crystal  symmetry  system  method  remark  result
tetragonal GeO2  -  (F_{O}–Al_{Ge}) defect complex, charge 0, atom: Al with 5 O at 1.82 to 1.90 Å and 1 F at 1.94 Å, part of the defect  PBEsol ΔSCF on r2SCAN geometries  such values missed their lab check, which had only other elements  Al 2p BE shift referenced to the aluminum-on-germanium defect with charge -1 0.71 eV
amorphous HfO2 on an amorphous Al2O3 substrate  -  Al atom (bonded to 5 O at 1.84 to 1.93 Å; 4.0 Å from the defect's centre; 5.0 Å into the amorphous Al2O3 from the other interface) at interstitial H (charge +1; 4.9 Å into the amorphous Al2O3 from the interface) in a stack  HSE06 ΔSCF  atoms' shifts narrowly missed their lab check; one small model of the interface; the frozen core made Al's shifts 12% off in test molecules  Al 2p binding energy shift relative to the average inside the defect-free amorphous Al2O3 0.57 eV
Al2O3-on-Al0.25Ga0.75N heterostructure with (0001) substrate orientation  -  Al atom (bonded to 5 O at 1.81 to 1.98 Å and 1 F at 2.10 Å; bonded to the added F; 1.8 Å into the amorphous Al2O3 from the interface at the Ga face (0001) of Al0.25Ga0.75N) at an O vacancy with added F (charge +1; 0.8 Å into the amorphous Al2O3 from the interface at the Ga face (0001) of Al0.25Ga0.75N) in a stack  r2SCAN ΔSCF on HSE06 geometries  atoms' shifts narrowly missed their lab check; one small model of the interface; the glass has partly ordered; the frozen core made Al's shifts 12% off in test molecules  Al 2p chemical shift relative to the same atom in the absence of the defect 0.89 eV
overlayer of Al2O3 on (001)-oriented In0.5Ga0.5As terminated by cations  -  Al atom (bonded to 3 O at 1.70 to 1.80 Å and 1 In at 2.79 Å; 1.9 Å from the defect's centre; 2.6 Å into the amorphous Al2O3 from the interface) at an O vacancy (charge 0; 0.8 Å into the amorphous Al2O3 from the interface) in a stack  HSE06 ΔSCF  atoms' shifts narrowly missed their lab check; one small model of the interface; the alloy is an ordered stand-in; atoms move off their sites; the frozen core made Al's shifts 12% off in test molecules  Al 2p binding energy shift relative to the average inside the defect-free amorphous Al2O3 -0.81 eV
HfZrO4  Pc  Al on Zr's site next to Ga on Hf's site, polar orthorhombic phase, Hf and Zr in alternate (001) planes, charge -2, atom: Al with 6 O at 1.87 to 2.09 Å, part of the defect  PBEsol ΔSCF on r2SCAN geometries  such values missed their lab check, which had only other elements  Al 2p BE shift referenced to the aluminum-on-hafnium defect with charge -1 -0.22 eV
Al2O3-on-silicon system with (001) substrate orientation  -  Al atom (bonded to 4 O at 1.69 to 1.82 Å; 3.3 Å from the defect's centre; 2.7 Å into the amorphous Al2O3 from the interface) at a Si dangling bond (backed by two Si and one O) with P in place of the Si (charge 0; 0.5 Å into the Si from the interface) in a stack  HSE06 ΔSCF  atoms' shifts narrowly missed their lab check; one small model of the interface; the frozen core made Al's shifts 12% off in test molecules  Al 2p binding energy shift relative to the average inside the defect-free amorphous Al2O3 -0.98 eV
amorphous Al2O3 on an amorphous SiO2 substrate  -  Al atom (bonded to 3 O at 1.72 to 1.97 Å and 1 Al at 2.57 Å; 2.6 Å from the defect's centre; 0.7 Å into the amorphous Al2O3 from the interface) at an O vacancy with added H (charge -1; 1.4 Å into the amorphous Al2O3 from the interface) in a stack  r2SCAN ΔSCF on HSE06 geometries  atoms' shifts narrowly missed their lab check; one small model of the interface; includes a wider rearrangement of the stack; the frozen core made Al's shifts 12% off in test molecules  Al 2p chemical shift relative to the same atom in the absence of the defect -1.37 eV
amorphous Al2O3 on amorphous InGaZnO4  -  Al atom (bonded to 4 O at 1.75 to 1.82 Å; 1.3 Å from the defect's centre; 0.1 Å into the amorphous InGaZnO4 from the interface) at an O vacancy with added 2 Cl (charge 0; 0.9 Å into the amorphous InGaZnO4 from the interface) in a stack  PBEsol ΔSCF on HSE06 geometries  atoms' shifts narrowly missed their lab check; one small model of the interface; includes a wider rearrangement of the stack; the frozen core made Al's shifts 12% off in test molecules; the band offset between the layers probably has the wrong sign  Al 2p binding energy shift relative to the average inside the defect-free amorphous Al2O3 -0.14 eV; initial-state part of ΔEB(Al 2p) w.r.t. the mean EB of interior sites in amorphous Al2O3 with the defect absent 0.05 eV; final-state shift ΔEFS(Al 2p) vs. the mean line inside a-Al2O3 without the defect -0.19 eV